Within r2SCAN, La8Sb7 [Fm-3m] is found to have an E_compound − E_competing phases of 51 meV per atom. trigonal Ho₃Ir₂Pt [P3̄m1, No. 164] was studied in r2SCAN, where its E_compound − E_competing phases equals 29 meV per atom. monoclinic MoIrPd [P2/m, No. 10] was studied in r2SCAN, where its E_compound − E_competing phases equals 35 meV per atom, its E_coh equals 5.83 eV/atom and its density of states at the Fermi energy equals 0.79 per eV per atom. Within r2SCAN, hexagonal TbThAl₄ [P6/mmm, No. 191] is found to have an E_compound − E_competing phases of 35 meV per atom and a density of states at the Fermi energy of 0.31 per eV per atom. Within r2SCAN+rVV10, Li3BiS4 [P63/mmc] is found to have an E_compound − E_competing phases of 27 meV per atom. Within r2SCAN, rhombohedral ZnAl₂Rh₂O₇ [R3m, No. 160] is found to have an E_compound − E_competing phases of 31 meV per atom. monoclinic TlBiO₂ [P2/c, No. 13] was studied in r2SCAN+rVV10, where its E_compound − E_competing phases equals 25 meV per atom. orthorhombic YRe₂BC [Cmcm, No. 63] was studied in r2SCAN, where its E_compound − E_competing phases equals -23 meV per atom and its density of states at the Fermi energy equals 0.37 per eV per atom.